Computed values

compound & space group & case & method & result \\
\hline
HfCu6Al6 & Immm & - & r2SCAN meta-GGA & computed band gap 0.00 eV \\
LiBe2BO4 & Pc & - & r2SCAN meta-GGA & magnetic moment per atom 0.00 μB/atom \\
Sn3Ta7O20 & Cc & - & r2SCAN meta-GGA & ΔE vs. competing phases 67 meV atom⁻¹; density of states at the Fermi level 0.17 per eV per atom \\
Sc2Pd3Ga & P-3m1 & interstitial H & r2SCAN meta-GGA & H binding energy (one added atom) 0.24 eV; ΔV on adding one H atom 2.7 Å3; M_tot(host cell + one H atom) − M_tot(host cell) 0.00 Bohr magnetons \\
Bi2SCl4 & P2_1/m & - & HSE06 hybrid DFT & computed smallest direct gap 2.63 eV; computed band gap including spin-orbit coupling 2.13 eV \\
Co4Si2BP & P1 & - & r2SCAN meta-GGA & D_calc 7.02 g/cm³; atomisation energy per atom 4.99 eV atom⁻¹; density of states at the Fermi level 0.146 per eV per atom \\
Ni2Pd3Te5Se5 & Pca21 & - & r²SCAN+rVV10 & magnetic moment per atom 0.00 μB/atom \\
NiIrWO6 & Cmm2 & - & r2SCAN meta-GGA & computed band gap 0.32 eV \\
ScSiTe3 & R-3 & - & r²SCAN+rVV10 & compression modulus 26 GPa \\
Zn2AlVN4 & Pc & Ag on Zn's site & the study of a defect (r²SCAN, along one configuration coordinate) & full width at half maximum of the defect emission at room temperature 0.37 eV; Huang-Rhys factor of the defect 3.8 \\
Be31InPTe31 & P1 & - & HSE06 hybrid DFT & D_calc 5.07 g/cm³; ΔE vs. competing phases 13 meV atom⁻¹ \\
RbScO(CN2) & P4/nmm & - & HSE06 hybrid DFT & computed band gap 3.49 eV \\
PtCd & P4/mmm & - & r2SCAN meta-GGA & magnetic moment per atom 0.00 μB/atom \\
Bi2PtO4 & P4/ncc & - & r2SCAN meta-GGA & magnetic moment per atom 0.00 μB/atom \\
MgAu3 & I4/mmm & (114) surface & r2SCAN meta-GGA & E_surf 0.93 J/m^2 \\
AuGe7V16O48 & P1 & - & r²SCAN+U & average sound velocity vm 4.32 km s⁻¹; fastest elastic wave speed in any crystal direction 8.92 km s⁻¹; min. single-crystal sound speed (all directions) 2.79 km s⁻¹; polycrystalline specific acoustic impedance ρv_L 38.4 MRayl; amorphous limit of the lattice thermal conductivity at room temperature from the Cahill model 1.39 W/mK \\